Calculated properties

Within r2SCAN with HSE06 band edges, P on Ge's site in BeGeP2 in I-42d (in the growth that favours it most) (remark: further charges may be stable) is found to have a formation energy with Fermi level at valence band top (charge +1) of -0.22 eV and a formation energy with Fermi level at valence band top (charge 0) of 1.25 eV.
Within r2SCAN with HSE06 band edges, N on S's site in Cu2HgSnSeS3 in Cm (site 2a at 0.89 0 0.77, in the growth that favours it most) is found to have a formation energy with Fermi level at valence band top (charge 0) of 3.43 eV and a formation energy with Fermi level at valence band top (charge -1) of 3.48 eV.
A potassium-on-barium substitution (K_Ba) in double perovskite Ba₂ScTaO₆ (in the growth regime where the defect forms most readily) was studied in r2SCAN with HSE06 band edges (remark: further charges may be stable), where its formation energy with Fermi level at valence band top (charge -1) equals 1.78 eV.
Within r2SCAN+rVV10 with HSE06 band edges, a missing selenium atom (v_Se) in cubic lead selenide (PbSe₂) in Pa3̄, cubic (in the growth regime where the defect forms most readily) (remark: further charges may be stable; From another starting structure this defect rearranged the whole cell, so a lower form exists, its energies are upper limits, and its levels may be wrong) is found to have a formation energy with Fermi level at valence band top (charge 0) of 0.33 eV.